## Mo guest atoms at the symmetric (10-13)[1-210] tilt boundary of hcp Ru, occupying Ru lattice sites, 2.25 solutes per nm²
PBEsol + Landauer transport results
remark: the same calculation in r2SCAN missed its lab check on pure metals' clean boundaries; may not be converged
specific resistance added to the clean boundary's: 0.048 fΩ m²
specific resistance: 0.368 fΩ m²
mean electron reflection probability: 39.1 %
Landauer conductance per area: 1.064 ×10¹⁵ S/m²

## interstitial C at the asymmetric 35.4° grain boundary (1 -4 1)/(-11 -4 5) (Σ27) in bcc Mo, site ranked 36 of 67 from the most stable by a learned potential, 0.79 solute atoms per nm²
r²SCAN + Landauer transport results
remark: this method missed its lab check on pure metals' clean boundaries
specific resistance added to the clean boundary's: 0.039 fΩ m²
specific resistance: 0.983 fΩ m²
mean electron reflection probability (incident from the (1 -4 1) grain): 54.9 %
mean electron reflection probability (incident from the (-11 -4 5) grain): 54.2 %
Landauer conductance per area: 0.5546 ×10¹⁵ S/m²